crystal; symmetry; case; functional; remark; result
L12 Cu3Au; -; iron atom occupying a copper lattice site (FeCu), 1 out of 24; r2SCAN meta-GGA; -; "electronic density of states near the Fermi level (within about 0.4 eV) 0.317 states/eV per atom; spin polarisation near the Fermi level -10.86 %; total spin magnetic moment of the cell 3.041 μ_B; maximum site-projected spin moment 3.134 μ_B"
Al3Ni2IrY3; P31m; -; HSEsol; -; electronic density of states near the Fermi level (within about 0.4 eV) 0.611 states/eV per atom
AgPdRb2F6; I4/mmm; neutral silver self-interstitial (Ag(i)), 30-atom simulation cell; HSE06 hybrid DFT; doubtful: the run may have ended in a false, metastable or unconverged electronic or spin state; electronic density of states near the Fermi level (within about 0.4 eV) 0.115 states/eV per atom
parkerite-type Bi2Ni3Se2; -; platinum atom occupying a nickel lattice site (PtNi) (site 1 of 3), 1 out of 12; r2SCAN meta-GGA; -; electronic density of states near the Fermi level (within about 0.4 eV) 0.336 states/eV per atom
IrY3O7; C222_1; -; r2SCAN meta-GGA; not the ground state; "electronic density of states near the Fermi level (within about 0.4 eV) 0.183 states/eV per atom; spin polarisation near the Fermi level -69.78 %; maximum site-projected spin moment 1.231 μ_B"
Cr3Ge; Pm-3n; As substituting for Ge, 1 in 8; r2SCAN meta-GGA; -; electronic density of states near the Fermi level (within about 0.4 eV) 0.732 states/eV per atom
Zn4Zr3Se; I4/mcm; iron atom occupying a zinc lattice site (FeZn), 1 out of 16; DFT (PBEsol); -; "electronic density of states near the Fermi level (within about 0.4 eV) 0.512 states/eV per atom; spin polarisation near the Fermi level -3.24 %; maximum site-projected spin moment 1.295 μ_B"
Nb2Ta8C7S; Cc; dopants far apart; DFT (PBEsol); -; "electronic density of states near the Fermi level (within about 0.4 eV) 0.360 states/eV per atom; pairwise interaction energy ΔE_int (positive = repulsive) -0.334 eV"